LDA predicts that caustic soda (P4/nmm, no. 129) (remark: doubtful: it relaxed to a cell whose proportions differ from the given one's by over 8%) has a computed smallest direct gap of 4.003 eV.
SevenNet-0 (machine-learned potential) predicts that V₄AlSe₈ (F-43m, no. 216) has an energy of formation of -0.79 eV per atom.
PBE predicts that In₄GaAs₂Sb₃ (I-4m2, no. 119) (remark: without LO-TO splitting) has a top optical phonon of 212 cm⁻¹.
r2SCAN predicts that NbWS₃Te (P3m1, no. 156) has a density of states within about 0.2 eV of the Fermi level of 0.452 states/eV per atom.